First-principles data

formula	space group	system	method	result
ordered PbS₀.₅Se₀.₅	P4/nmm	-	LDA	lowest ω_opt(Γ) (< 0 if imaginary) 29.36 cm⁻¹
Pb₂F₂ClBr	P4mm	-1.5% uniaxial strain along [100]	GGA-PBE	lowest ω_opt(Γ) (< 0 if imaginary) 26.58 cm⁻¹; orientationally averaged electronic relative permittivity ε_r,∞ 4.757; n_∞ (orientational average) 2.181
wurtzite aluminum phosphide	-	-	RPBE+D3	lowest ω_opt(Γ) (< 0 if imaginary) 102.0 cm⁻¹
HfNb₃Si₂C₆	P3m1	-	PET-OMAD-S (machine-learned potential)	lowest ω_opt(Γ) (< 0 if imaginary) 36.50 cm⁻¹
Al₂NP	P3m1	+4.5% shear strain between [0001] and [1-100]	GGA-PBEsol	lowest ω_opt(Γ) (< 0 if imaginary) 145.1 cm⁻¹
MgZn₂S₃	P3m1	+3% biaxial strain in the (0001) plane, other dimensions held	LDA	lowest ω_opt(Γ) (< 0 if imaginary) 64.23 cm⁻¹
ordered Ge₀.₆₂₅Si₀.₃₇₅	P3m1	+1.2% uniaxial strain along [1-100]	Tersoff (force field)	lowest ω_opt(Γ) (< 0 if imaginary) 72.84 cm⁻¹
In₆As₅Sb	Pm	-	GGA-PBE	lowest ω_opt(Γ) (< 0 if imaginary) 33.94 cm⁻¹
alpha-magnesium chloride	-	-1.2% biaxial strain in the (0001) plane	PBE+D2	lowest ω_opt(Γ) (< 0 if imaginary) 152.4 cm⁻¹
In₂GaN₃	P3̄m1	+2.25% biaxial strain in the (10-10) plane, other dimensions held	LDA	lowest ω_opt(Γ) (< 0 if imaginary) -103.5 cm⁻¹
GaTe	-	sheet, +3% uniaxial strain in its plane, at right angles to a shortest lattice vector	GGA-PBEsol	lowest ω_opt(Γ) (< 0 if imaginary) 42.41 cm⁻¹
FeCo2Ni4Zn	Pmm2	-	MACE-MPA-0 (machine-learned potential)	lowest ω_opt(Γ) (< 0 if imaginary) 133.5 cm⁻¹
ordered Ta₀.₂₅Nb₀.₇₅C	C2/m	-	PET-OMat-S (machine-learned potential)	lowest ω_opt(Γ) (< 0 if imaginary) 89.43 cm⁻¹
ordered PdSe₀.₅Te₀.₅	P6̄m2	+1% biaxial strain in the (0001) plane	PET-MAD-S 1.6 (machine-learned potential)	lowest ω_opt(Γ) (< 0 if imaginary) 66.15 cm⁻¹
Zn2SnGeO6	R3	-	SevenNet-l3i5+D3(BJ) (machine-learned potential)	lowest ω_opt(Γ) (< 0 if imaginary) 112.8 cm⁻¹
YScN₂	P4/mmm	-	PET-MAD-S 1.6 (machine-learned potential)	lowest ω_opt(Γ) (< 0 if imaginary) 36.83 cm⁻¹